| Formula | Space group | System | Method | Computed smallest direct gap [eV] |
|---|---|---|---|---|
| orthorhombic GeSiO4 | Cmmm | +3% biaxial strain in the (001) plane | RPBE | 2.581 |
| tetragonal ScPb2SbO6 | P4/mmm | +3.6% biaxial strain in the (100) plane, other dimensions held | r2SCAN | 2.539 |
| tetragonal HfZrO4 (HZO) | P-4m2 | +3.6% uniaxial strain along [001], other dimensions held | GW (G₀W₀@PBE) | 6.062 |
| Cu2WS2Se2 | P2 | +4.5% uniaxial strain along [010], other dimensions held | B3LYP | 2.751 |